{"formula": "β-sodium aluminate", "xc": "Boltzmann equation in r²SCAN+rVV10", "ratio of coherence conductivity κ_c to total lattice thermal conductivity κ_L at 300 K (BTE with the r2SCAN functional) [%]": 5.57, "ratio of maximum to minimum directional lattice thermal conductivity at 300 K from the Boltzmann transport equation with the r2SCAN functional": 1.47, "lowest directional κ_L at 300 K (r2SCAN, phonon BTE) [W m⁻¹ K⁻¹]": 7.75, "mean phonon Γ/ω at 300 K (r2SCAN BTE) [%]": 1.70, "average κ_lat (r2SCAN+vdW, 300 K) [W m⁻¹ K⁻¹]": 9.4}